DFT results

formula; space group; functional; Ni quadrupolar coupling constant C_Q (absolute value) [MHz]; Ni NQR frequency ν_NQR (highest line) [MHz]
titanium nickel phosphide (TiNiP2); Pnma; r2SCAN meta-GGA; 10.8; 6.05